DFT results

According to rev-vdW-DF2, substitutional Zn on the Ga site in freestanding GaTe monolayer has a favoured charge state q for E$_F$ in the middle of the gap of -1 e.